PET-OMat-S (machine-learned potential) predicts that a neutral Ga interstitial in TaZn2Ga4 in I4/mmm (28-atom cell, from the pure elements) has an E_form of 0.51 eV.